With r2SCAN with HSE06 band edges, we obtain for Mg on the Sc site in scandium tellurate (Sc₂TeO₆) (P4₂/mnm, #136) (remark: further charges may be stable) a N_unpaired (q = 0) of 1 and a N_unpaired (q = -1) of 0.00.

Calculations on an interstitial B atom in cubic indium arsenide (F4̄3m, #216) with r2SCAN+rVV10 with HSE06 band edges (remark: further charges may be stable) yield a N_unpaired (q = +3) of 0.00, a N_unpaired (q = +2) of 1 and a N_unpaired (q = +1) of 0.00.

Calculations on a S-site vacancy in ordered ZnSe₀.₂₅S₀.₇₅ (P4̄3m, #215) with r2SCAN with HSE06 band edges yield a N_unpaired (q = +2) of 0.00, a N_unpaired (q = 0) of 0.00, a N_unpaired (q = -1) of 1 and a N_unpaired (q = -2) of 0.00.

Calculations on interstitial Y in 2H-YCuO2 (P63/mmc) with r2SCAN with HSE06 band edges yield a N_unpaired (q = +3) of 0.00, a N_unpaired (q = +2) of 1, a N_unpaired (q = +1) of 0.00, a N_unpaired (q = 0) of 1, a N_unpaired (q = -1) of 0.00 and a N_unpaired (q = -2) of 1.

Calculations on F on the O site in β-aluminum titanate (Cmcm, #63) (site 8f at 0 0.04 0.62) with r2SCAN with HSE06 band edges yield a N_unpaired (q = +1) of 0.00 and a N_unpaired (q = 0) of 1.

With r2SCAN with HSE06 band edges, we obtain for Li on the Be site in ZnBeSe₂ (zinc beryllium selenide) (I4̄2d, #122) (remark: further charges may be stable) a N_unpaired (q = 0) of 1 and a N_unpaired (q = -1) of 0.00.

With r2SCAN with HSE06 band edges, we obtain for Sb on the Te site in AsRuTe (P2₁/c, #14) a N_unpaired (q = 0) of 1 and a N_unpaired (q = -1) of 0.00.

Calculations on a Co-site vacancy in CoGeTe (Pbca, #61) with r2SCAN with HSE06 band edges yield a N_unpaired (q = +1) of 0.00 and a N_unpaired (q = 0) of 1.

With r2SCAN with HSE06 band edges, we obtain for N on the O site in walstromite (BaCa₂O₉Si₃) (site 2i at 0.14 0.86 0.35) a N_unpaired (q = +2) of 1, a N_unpaired (q = +1) of 0.00, a N_unpaired (q = 0) of 1 and a N_unpaired (q = -1) of 0.00.

Calculations on Al on the Ge site in Ge₂N₆Sr₅ (C2/c, #15) with r2SCAN with HSE06 band edges yield a N_unpaired (q = +2) of 1, a N_unpaired (q = +1) of 0.00, a N_unpaired (q = 0) of 1 and a N_unpaired (q = -1) of 0.00.

Calculations on a F-site vacancy in Ba₂C₂F₃O₆Y (Pbcn, #60) (site 4c at 0 0.1 0.25) with r2SCAN with HSE06 band edges (remark: further charges may be stable) yield a N_unpaired (q = +1) of 0.00, a N_unpaired (q = 0) of 1 and a N_unpaired (q = -1) of 0.00.

With r2SCAN+rVV10 with HSE06 band edges, we obtain for Ge on the As site in BaGa₂As₂ (barium gallium arsenide) (P2₁/c, #14) (site 4e at 0.24 0.68 0.05) a N_unpaired (q = 0) of 1 and a N_unpaired (q = -1) of 0.00.